Calculated properties

| crystal | symmetry | system | method | remark | result |
|---|---|---|---|---|---|
| pristine (001) facet of m-HfO2 | - | Si atom (bonded to 4 Cl, and to 2 O of the surface) of intact adsorbed SiCl4, adsorption density 0.95 nm⁻² | PBEsol ΔSCF on r²SCAN+rVV10 geometries | its lab check passed, but had no case like this; the surface is metastable, as it has a lower form; at best metastable, as a reacted form is lower | binding energy E_b of the silicon 2p3/2 level with respect to the vacuum level of the surface without adsorbates (calibrated to one measured line) 107.80 eV |
| gaseous W(CO)4(PF3) | - | name: tetracarbonyl(trifluorophosphine)tungsten | binary-encounter-Bethe (BEB) theory on G0W0 levels//ωB97X-D3(BJ) | not checked against measurements | Maxwellian-averaged ionization rate coefficient at an electron temperature of 2 eV 9.2e-16 m³/s; Maxwellian-averaged ionization rate coefficient at an electron temperature of 3 eV 5.5e-15 m³/s; Maxwellian-averaged ionization rate coefficient at an electron temperature of 5 eV 3e-14 m³/s; Maxwellian-averaged ionization rate coefficient at an electron temperature of 10 eV 1.5e-13 m³/s |
| vacancy-compensated Si-doped zinc-blende ZnO (Si on 4.17% and vacancies on 4.17% of cation sites) | - | fully relaxed, single Zn44Si2O48 SQS | HSE06 on r²SCAN+rVV10 geometries | this method missed its lab check | theoretical band gap (counting any defect levels) 2.2 eV |
| α-Al2O3 (surface orientation (1-102), no adsorbates) | - | ordered monolayer of the thiol C8H18S (R-SH → RS* + H*, R = octyl, H* on a surface anion), grafting density 4.11 molecules/nm², 1 per simulation cell | rev-vdW-DF2 | this kind of calculation missed its lab check; such tilts were far too large | off-normal tilt of the molecular chains 46 ° |
| MoSi2 | I4/mmm | La-for-Si substitution (LaSi), rich limits from the elemental reference phases or the onset of spontaneous vacancy formation, neglecting secondary compound phases | PBEsol on r²SCAN geometries | not checked against measurements; may not be converged with the cell's size | solution energy of La under Mo-rich conditions, relative to bulk La 3.85 eV; solution energy of La under Si-rich conditions, relative to bulk La 4.76 eV |
| hydroxylated MgO(111) with 13.1 bridging OH groups per nm² | - | gain peak (mostly the O-H stretch of hydrogen-bonded OH bonded to three Mg; the lower in wavenumber of 2 such) in the infrared difference spectrum (after less before, reacting groups only, field normal to the surface, 20 cm-1 line width) of the step O-H* + Hf(NMe2)4 → O-Hf(NMe2)3* + HNMe2, cell area 0.9 nm² | r²SCAN+rVV10 | such values missed their lab check in r2SCAN+rVV10; the product may have lower forms | harmonic vibrational frequency 3447 cm⁻¹ |
| extra Ir atom in porous organosilicate glass (SiCOH) with two methyl groups to three Si | - | q = +2, E_F = E_g/2 above the VBM, average of the lowest-energy sites of all cells | r2SCAN meta-GGA | not checked against measurements; the glass is a bond-switching model | E_sol vs. bulk Ir 8.17 eV; solution energy relative to an isolated Ir atom 1.06 eV |
| a 6-atom Ag cluster on bare RuO2(110) | - | lowest heaped or upright form | GGA-PBEsol | the slab's magnetism may be an artefact | r_min(Ag-Ag) within the cluster 2.67 angstrom; shortest distance to a surface O atom 2.10 angstrom; cluster net charge from Bader analysis 1.20 e; net spin magnetization of the cluster by Hirshfeld partitioning 0.0 μ_B; binding energy of the cluster to the surface, relative to the free cluster in the same frozen geometry (positive if bound) 5.49 eV |
| Os | P6_3/mmc | self-supporting film (orientation (0001), thickness 0.65 nm), 3 atomic planes, ordered array of 7.7 H adatoms per nm² on the upper surface | RPBE on rescaled r²SCAN geometries | - | density of states at the Fermi energy per conductor atom 0.782 states/(eV atom) |
| the reaction Si2Cl6* → SiCl2SiCl3* + Cl* on Si-terminated NbSi2(10-12) precovered with 3.9 CH3O per nm² | - | 1.53 nm² cell | rev-vdW-DF2 | this method missed its lab check on clean surfaces' barriers; the surface itself rearranges; the layer rearranges into a higher form than its reference, and a lower one may exist; an adsorbed state may be short-lived | E_a from the adsorbed reactant 0.58 eV |
| N diffusion along the Σ9 (114)[1-10] symmetric tilt grain boundary in fcc Rh | - | - | RPBE | the same calculation in r2SCAN missed its lab check | interstitial N E_m ∥ [1-10] 0.97 eV; interstitial N E_m ∥ [22-1] 1.78 eV |
| NbN | P-6m2 | Fe on N's site, rich limits set by the pure elements or spontaneous vacancies, ignoring other compounds | r2SCAN meta-GGA | not checked against measurements | solution energy of Fe under Nb-rich conditions, relative to bulk Fe 6.30 eV; solution energy of Fe under N-rich conditions, relative to bulk Fe 8.96 eV |
| bare wurtzite ZnO(10-10) | - | ordered monolayer of the amine C8H19N (R-NH2 → RNH2*, R = octyl), 3.98 molecules per nm², 2 per cell | rev-vdW-DF2 | not checked against measurements | ΔE_rxn per molecule (vs uncoated surface + gas, negative if favourable) -1.95 eV; ΔE_rxn per unit area (vs uncoated surface + gas, negative if exothermic) -7.8 eV/nm² |
| HfO4Zr | P2_1 | Pt-for-Zr substitution (PtZr), alloy with ordered site occupancies | r2SCAN meta-GGA | the spin is unsure | number of unpaired electrons (q = +3) 1; number of unpaired electrons (q = +1) 1; number of unpaired electrons (q = 0) 0.0; number of unpaired electrons (q = -1) 1; number of unpaired electrons (q = -2) 0.0; number of unpaired electrons (q = -4) 0.0 |
| C | Fd-3m | Pd on C's site, charge +1, spin 1/2, about C3v symmetry | r²SCAN on HSE06 geometries | - | combined contribution of all carbon atoms to the net spin magnetisation 0.81 electrons; combined contribution of all palladium atoms to the net spin magnetisation 0.20 electrons |
| gaseous SeMe(OSiMe3) | - | name: methyl(trimethylsiloxo)selenium | binary-encounter-Bethe (BEB) theory on G0W0 levels//ωB97X-D3(BJ) | not checked against measurements | total electron impact ionisation cross-section at 10 eV 0.398 Å²; total electron impact ionisation cross-section at 12 eV 1.24 Å²; total electron impact ionisation cross-section at 15 eV 3.43 Å²; total electron impact ionisation cross-section at 20 eV 8.65 Å²; total electron impact ionisation cross-section at 30 eV 15.8 Å²; total electron impact ionisation cross-section at 50 eV 21.3 Å² |
| cation-deficient wurtzite ZnO with 6.25% of cation sites vacant to compensate Ga on 12.5% of cation sites | - | fully relaxed, single Zn39Ga6O48 SQS | DFT-LDA | not checked against measurements | open-circuit longitudinal sound velocity along the c axis 6.03 km/s |
| Si2Ta | P6_222 | C40 crystal, shear plane (0001), shear direction [01-10], cell otherwise free to relax | r2SCAN meta-GGA | - | elastic strain energy per atom at a shear strain of 18.8% 212.5 meV/atom; elastic strain energy per atom at a shear strain of 19.2% 221.2 meV/atom; elastic strain energy per atom at a shear strain of 20.1% 236.6 meV/atom; elastic strain energy per atom at a shear strain of 21% 251.2 meV/atom |
| In2O3(111) (bixbyite, Ia-3, fluorinated surface, 3.4 F/nm²) | - | ligand transfer F* + SiBr4 → Br* + SiFBr3, which hands Br to a top In atom (originally bonded to 3 O and 3 F), 1.78 nm² surface cell | ωB97M-V//r²SCAN+rVV10 | not checked against measurements | net reaction energy including product desorption, relative to the separated reactants -1.14 eV; ΔE from separated reactants to adsorbed products, prior to desorption -1.76 eV; desorption energy of the volatile product 0.62 eV |
| interstitial H in amorphous In-Ga-Zn oxide (In:Ga:Zn = 1:3:2) | - | Fermi level at the conduction band minimum, against ½H2 | DD-PBE0 | a learned potential made the glass; the activation energy is too high, to judge by measurements | sample-to-sample standard deviation of the sum of the lowest formation energy and the long-range migration barrier, charge state +1 0.05 eV |
| a-GaZnO (Ga:Zn = 1:2) | - | Ga atom (bonded to 4 O; to 5 O without the defect; 2.18 Å from the defect) at an O vacancy with one H 2.1 Å away (charge +1; as H on metal; the missing O was bonded to 3 Ga; the metals nearest to the vacant site are Ga at 1.9 Å, Ga at 2.2 Å, Ga at 2.4 Å, Zn at 2.6 Å and Zn at 2.7 Å) | r2SCAN meta-GGA | not checked against measurements; a learned potential made the glass; without the cell's charged background, about 0.2 eV higher per unit of positive charge; with the core hole its sign may differ | initial-state chemical shift of the Ga 1s binding energy from its mean in the defect-free film 0.08 eV; initial-state contribution to the Ga 1s binding energy shift, referenced to the same atom with no defect present 0.12 eV |
| AlGa3P4 | P-43m | As-for-Al substitution (AsAl), alloy with ordered site occupancies | DD-RSH-CAM | - | photoluminescence linewidth at 300 K for recombination of a conduction-band electron with the defect in charge state +2 0.27 eV |
| wet-etch reaction in which HF in water breaks the Si-Si bond of silicon modeled as a SiH(SiH3)2-SiH3 cluster | - | associative path, 1 extra explicit water, 1 M etchant | PBE0-D3(BJ)/SMD//B3LYP-D4 | this method missed its lab check; the change with temperature is unreliable | per-bond log10 TST rate (rate in s⁻¹) for 1 M etchant at T = 80 °C -12.5 |
| Al2Cu | I4/mcm | Ca diffusion via vacancies, Al sublattice, paired with V_Al, rich limits at the elemental references or the onset of spontaneous vacancy formation, other compounds not considered | PBEsol on r²SCAN geometries | the same calculation in r2SCAN missed its lab check; an upper bound; diffusion in real samples may be far faster | E_a for diffusion, equilibrium c_v, Cu-rich 1.72 eV; E_a for diffusion, equilibrium c_v, Al-rich 1.98 eV |
| pristine Si-O bond near the interface of a monoclinic HfO2(001) layer on amorphous SiO2 | - | 0.6 Å into the amorphous SiO2 from interface 1, total charge 0, reaction: Si-O + HF → Si-F + H-O | r²SCAN+rVV10 | one path at one site in one model; the bonds that change differ from those named; an end point may not be fully relaxed; the path dips below its end; not checked against measurements | energy of the final state with respect to the neutral site plus free HF 0.01 eV |
| pristine W(110) | - | one impact of a neutral 50 eV Ar atom, impact along the surface normal, target point offset 0.1 Å from the center of the largest top-layer opening, initial lateral distances 1.57 and 1.73 Å to top W atoms, substrate temperature 0 K, depths referenced to the highest host atom, positive inward | r²SCAN molecular dynamics | one trajectory, not a mean | kinetic energy carried by the projectile 28.1 fs into the trajectory 21.08 eV; kinetic energy carried by the projectile 34.8 fs into the trajectory 16.00 eV; kinetic energy carried by the projectile 39.3 fs into the trajectory 2.74 eV; kinetic energy carried by the projectile 61 fs into the trajectory 5.40 eV; kinetic energy carried by the projectile 93 fs into the trajectory 8.96 eV; kinetic energy carried by the projectile 112.5 fs into the trajectory 9.30 eV |
| a-InGaO (In:Ga = 1:2) | - | O atom (bonded to 2 In and 2 Ga; 3.65 Å from the defect) at interstitial H (charge +1; as a hydroxyl; nearest metals Ga at 2.3 Å, In at 2.7 Å, Ga at 3.1 Å, In at 3.3 Å and Ga at 3.3 Å) | r2SCAN meta-GGA | such values missed their lab check; a learned potential made the glass | ¹⁷O quadrupolar coupling constant C_Q -1.44 MHz; EFG asymmetry parameter η 0.65 |
| manganese at a coherent Σ3 (111)[1-10] twin boundary in face-centered cubic iridium | - | replacing Ir, 5.21 solute atoms per nm² | PBEsol + Landauer transport | the same calculation in r2SCAN missed its lab check on pure metals' clean boundaries; what a magnetic solute adds depends strongly on the functional; may not be converged | spin-resolved specific resistance (spin up) 0.441 fΩ m²; spin-down areal resistance 0.857 fΩ m² |
| bare (010) β-Ga2O3 | - | C atom (bonded to H and 2 C; one of 4 alike) of intact adsorbed HfCp(NMe2)3, adsorption density 0.73 nm⁻² | PBEsol ΔSCF on r²SCAN+rVV10 geometries | its lab check passed, but had no case like this; the surface is metastable, as it has a lower form; partly dissociated, with a bond stretched by over 18%; a bond of the surface opens | binding energy E_b of the carbon 1s level with respect to the vacuum level of the surface without adsorbates (calibrated to one measured line) 289.35 eV |
| zinc-blende GaAs | F-43m | Ga on As's site next to N on As's site, charge +1, spin 1/2, about C1 symmetry, nucleus: As with 4 Ga at 2.44 to 2.46 Å, 4.06 Å from the atom with the most spin | HSE06 hybrid DFT | the isotropic part lacks core polarization; in a test radical the isotropic part was over 25% off the all-electron value | Fermi contact hyperfine constant of ⁷⁵As 24.8 MHz; axial hyperfine interaction parameter b for ⁷⁵As (where A∥ = a + 2b) 13.0 MHz |
| transition state of the gas-phase ligand metathesis of Sn(CH3)2Cl2 with Al(CH3)3 yielding Sn(CH3)3Cl and Al(CH3)2Cl | - | singlet pathway | ωB97X-D3(BJ) | - | forming Al–Cl bond length 2.37 angstrom; forming-bond Al-Cl Mayer BO 0.49 |
| Si2H6 on unpassivated InP(110) | - | 0.68 intact molecules per nm² | RPBE-D3//r²SCAN+rVV10 | the same calculation in r2SCAN+rVV10 missed its lab check | binding energy to the surface (negative if bound) -0.45 eV |